crystal	symmetry	system	theory	remark	result
diamond cubic Si	Fd-3m	In on Si's site next to interstitial Fe, charge +1, spin 2, about Cs symmetry, nucleus: Fe with 9 Si at 2.41 to 2.85 Å and 1 In at 2.77 Å, part of the defect and with the most spin	DD-PBE0 on HSE06 geometries	-	net spin on the atom (in its Voronoi cell) 2.736 electrons
the gas-phase insertion NbI5 + SiF2 → Nb(SiF2I)I4	-	-	PBE0-D3(BJ)//ωB97X-D3(BJ)	the same calculation in ωB97M-V missed its lab check on transition metals' reaction enthalpies	reaction enthalpy at 298 K -150.5 kJ/mol
gas-phase dissociation CoCp(CO)(NH3)⁻ (in loosely held pieces) → CoCp(CO)⁻ + NH3	-	-	ωB97M-V//ωB97X-D3(BJ)	not checked against measurements; spin-contaminated	dissociation energy at 0 K 0.25 eV
pristine MgO (100) facet	-	Si atom (bonded to 3 H and N; one of 2 alike) of intact adsorbed trisilylamine, coverage 0.71 per nm²	r2SCAN ΔSCF on r2SCAN+rVV10 geometries	its lab check passed, but had no case like this; at best metastable, as a reacted form is lower	core-level Si 2p3/2 binding energy (from the vacuum level of the adsorbate-free surface, calibrated to one measured line) 105.60 eV
*SiH2N(CH3)2 → *SiHN(CH3)2 + *H on Mo3Si(110) (Si-terminated)	-	-	harmonic transition-state theory on optB88-vdW//rev-vdW-DF2	the same calculation in rev-vdW-DF2 missed its lab check on barriers	log10 of the forward rate constant in s⁻¹ (200 °C) 9.2; log10 of the forward rate constant in s⁻¹ (300 °C) 10.0; log10 of the forward rate constant in s⁻¹ (400 °C) 10.5
glassy AlF3	-	reaction Al* + F* + Al(CH3)3(g) → Al(CH3)* + AlF(CH3)2(g) at a top Al atom (originally bonded to 5 F), 1.39 nm² cell	r2SCAN+rVV10	not checked against measurements; one site of one small amorphous model	reaction energy of the ligand's uptake -0.22 eV
elementary step Zn(C2H5)2* + * → Zn(C2H5)* + C2H5* on Ru(0001)	-	-	harmonic transition-state theory on r2SCAN+rVV10//rev-vdW-DF2	the same calculation in rev-vdW-DF2 missed its lab check on barriers; it probably has a faster way to split; no saddle was found on the path; a reactant or product has no intact minimum	log10 of the backward rate constant in s⁻¹ (300 °C, per site at unit coverages) 3.4
the aqueous conversion of [BiCl3(H2O)3] (octahedral, singlet) to [BiCl3(H2O)] (seesaw, singlet)	-	balanced by liquid water	PBE0-D3(BJ)/SMD//B3LYP-D4 with no outer waters	not checked against measurements	standard Gibbs energy change at 25 °C -10.4 kJ/mol
gas-phase ion-pair formation e⁻ + AlMe(iBu) → AlMe⁺ + iBu⁻ + e⁻	-	-	ωB97M-V//ωB97X-D3(BJ)	not checked against measurements	thermochemical threshold energy at 0 K 9.26 eV
ZrSe2/ZrSe2 bilayer in AbC CbA registry with the top layer rotated in plane by 180°	-	under a vertical pressure of 4 GPa, sites lettered from the bottom, anions in capitals	optB86b-vdW	not checked against measurements; sensitive to the choice of valence shells	energy (enthalpy) relative to AbC AcB stacking 209.74 meV per unit cell; interlayer spacing between the facing atomic planes 3.171 Å
polar orthorhombic (Pca21) ZrO2 with Ce on 12.5% of the cation sites, with the dopants filling adjacent cation planes in turn, normal to the polar phase's a axis	-	stress-free, Zr28Ce4O64 cell, uniform polarization reversal with the polar and spacer layers swapping roles	r2SCAN	the same calculation in r2SCAN+rVV10 missed its lab check; real films switch at far lower fields	intrinsic coercive field from the path's steepest slope (forward) 7.2 MV/cm; intrinsic coercive field from the path's steepest slope (backward) 7.3 MV/cm
amorphous SiO2 with 4.1 OH per nm²	-	tetrakis(dimethylamido)hafnium adsorbed on a full inhibitor layer of HCOOH (bound by HCOOH + OH* → CHO2* + H2O; 4.1 per nm²), 1.45 nm² cell	transition-state theory on optB88-vdW//r2SCAN+rVV10	not checked against measurements; one patch of a glass that a learned potential made; the slab has a lower form; with estimated vibrations	log10 of the rate constant of molecular desorption in s⁻¹ (150 °C) 10.9
metathesis reaction TiI4 + SiH2Cl2 → TiHI3 + SiHCl2I in the gas phase	-	-	r2SCAN-D4//ωB97X-D3(BJ)	not checked against measurements	reaction enthalpy at 298 K 104.7 kJ/mol
amorphous Ga-Zn-O with Ga:Zn = 2:1	-	Ga atom (bonded to 4 O; 2.83 Å from the defect) at an O vacancy (charge +2; the missing O was bonded to 3 Ga; nearest metals Ga at 2.4 Å, Ga at 2.5 Å, Ga at 2.6 Å, Ga at 2.8 Å and Zn at 3.0 Å)	r2SCAN	such values missed their lab check; a learned potential made the glass; includes a lasting rearrangement of the glass	quadrupole coupling C_Q of ⁷¹Ga 20.6 MHz; field-gradient asymmetry η 0.33
O⁺ + Zn + 2e⁻ channel in the electron ionization of gas-phase ZnO	-	-	r2SCAN-D4//ωB97X-D3(BJ)	not checked against measurements; the neutral has a lower form	thermochemical threshold energy at 0 K 15.15 eV
butanal adsorbed on diamond(100)-(2×1), with one H on each dimer atom	-	coverage 0.99 per nm², intact	r2SCAN+rVV10	not checked against measurements	adsorption energy (negative if bound) -0.41 eV
beta-Si3N4	-	Mn-on-Si substitution, charge -2, spin 5/2, about Cs symmetry, nucleus: Si with 4 N at 1.64 to 1.75 Å, 2.94 Å from the atom with the most spin, mean of 3 alike	HSE06	the isotropic part lacks core polarization	principal ²⁹Si hyperfine value (smallest in size) -2.79 MHz; principal ²⁹Si hyperfine value (middle in size) -3.10 MHz; principal ²⁹Si hyperfine value (largest in size) -4.49 MHz
gaseous VOBr2	-	name: dibromooxovanadium	B2GP-PLYP-D3(BJ)//ωB97X-D3(BJ)	not checked against measurements; the double hybrid and the other functionals disagree	vertical ionization energy 8.90 eV
gas-phase dissociation MoOCl(NEt2)⁺ → MoOCl + NEt2⁺ (rearranged)	-	-	ωB97M-V//ωB97X-D3(BJ)	not checked against measurements	dissociation energy at 0 K 1.07 eV
wurtzite ZnO	-	complex of a vacancy on the Zn sublattice and an In-on-Zn substitution, charge +1, spin 1, about Cs symmetry	PBEsol on HSE06 geometries	-	net spin on all the In atoms 0.00 electrons; net spin on all the O atoms 1.72 electrons; net spin on all the Zn atoms 0.28 electrons
amorphous InGaZnO4 (cooled at 270 K/ps)	-	O atom (neighbours Ga at 1.92 Å (which has 4 O), Zn at 1.96 Å (4 O), Zn at 2.07 Å (4 O), Zn at 2.08 Å (4 O); 2.9 Å from the defect) at an O vacancy (charge +2; the missing O was bonded to 2 In and 2 Zn; nearest metals In at 2.4 Å, Zn at 2.4 Å, In at 2.4 Å, Zn at 2.5 Å and Zn at 3.2 Å)	HSE06 ΔSCF on r2SCAN geometries	not checked against measurements; a learned potential made the glass; without the cell's charged background, about 0.2 eV higher per unit of positive charge	core-level O 1s binding-energy shift (relative to its element's mean in the defect-free film) 0.89 eV
2H-AlN	-	complex of an O-on-N substitution and a B-on-Al substitution, charge +1, atom: O with 3 Al at 1.83 to 1.84 Å, part of the defect	r2SCAN	-	Bader charge of O (ground state) -1.69 e
hydroxylated α-Al2O3(0001) (15.3 bridging OH/nm²)	-	C atom (bonded to 2 F, and to O of the surface) of intact adsorbed CF2, coverage 0.73 per nm²	PBEsol ΔSCF on r2SCAN+rVV10 geometries	not checked against measurements	core-level C 1s binding-energy shift (relative to C bonded to 2 F in gaseous CF2) -5.03 eV
OH-terminated m-HfO2(-111) (terminal OH: 2.3 nm⁻², bridging OH: 2.3 nm⁻²)	-	surface Hf atom (bonded to 6 O, and to N of the adsorbate; 1.5 Å below the adsorbate-free surface's top heavy atom) beside intact adsorbed SiMe3(NMe2), coverage 0.76 per nm²	r2SCAN+rVV10	-	shortest bond length Hf-O 2.07 Å; longest bond length Hf-O 2.22 Å; bond length Hf-N (to the adsorbate) 2.52 Å
amorphous In-Ga-Zn-O (In:Ga:Zn = 1:3:6)	-	Zn atom (neighbours O at 1.88, 1.89, 1.92 and 2.11 Å; nearest metal Ga at 2.95 Å; 2.75 Å from the defect) at an O vacancy (charge +2; the missing O was bonded to 1 Ga and 3 Zn; nearest metals Zn at 2.0 Å, Zn at 2.5 Å, Zn at 2.7 Å, Ga at 2.8 Å and Ga at 3.1 Å)	r2SCAN ΔSCF	not checked against measurements; a learned potential made the glass; includes a lasting rearrangement of the glass; without the cell's charged background, about 0.2 eV higher per unit of positive charge	core-level Zn 2p binding-energy shift (relative to its element's mean in the defect-free film) -0.58 eV
ligand-exchange intermediate for In(CH3)3(g) + AlI3(g) → In(CH3)2I(g) + Al(CH3)I2(g)	-	singlet, with both the old and the new bonds, off the path	ωB97X-D3(BJ)	-	Al-C distance (bond that the reaction forms) 2.00 Å; Al-C Mayer bond order (bond that the reaction forms) 0.92
dissociative electron capture by gaseous TiH2F2 to give TiHF2 + H⁻	-	-	B2GP-PLYP-D3(BJ)//ωB97X-D3(BJ)	not checked against measurements	thermochemical threshold energy at 0 K 1.81 eV
gaseous Pd(OH)	-	name: hydroxopalladium	binary-encounter-Bethe (BEB) theory on Hartree-Fock orbitals with an ωB97M-V threshold	not checked against measurements; Hartree-Fock's electronic state may differ from DFT's	electron-impact ionization rate coefficient (Maxwellian electrons, kT = 2 eV) 2.5e-16 m³/s; electron-impact ionization rate coefficient (Maxwellian electrons, kT = 3 eV) 1.8e-15 m³/s; electron-impact ionization rate coefficient (Maxwellian electrons, kT = 5 eV) 1.1e-14 m³/s; electron-impact ionization rate coefficient (Maxwellian electrons, kT = 10 eV) 5.5e-14 m³/s
gaseous SnH2(NH2)2⁺	-	doublet, cation of: diamidodihydridotin	ωB97X-D3(BJ)	-	Sn-H distance (center to ligand) 1.672 Å; Sn-N distance (center to ligand) 2.048 Å; H-Sn-H angle 127 degrees; H-Sn-N angle 110 degrees; N-Sn-N angle 80 degrees
single layer of SnS-type GeS	-	at -4% biaxial strain, uniform polarization reversal at fixed lattice	PBEsol	not checked against measurements	switching barrier 32.81 meV per 4-atom cell
O atom elimination from SiOBr upon gas-phase electron capture to leave the SiBr⁻ anion	-	-	ωB97M-V//ωB97X-D3(BJ)	not checked against measurements	thermochemical threshold energy at 0 K 4.33 eV
hexafluoroacetylacetone (enol) adsorbed on a free monolayer of MoS2	-	coverage 0.72 per nm², intact	RPBE-D3//r2SCAN+rVV10	not checked against measurements	adsorption energy (negative if bound) -0.45 eV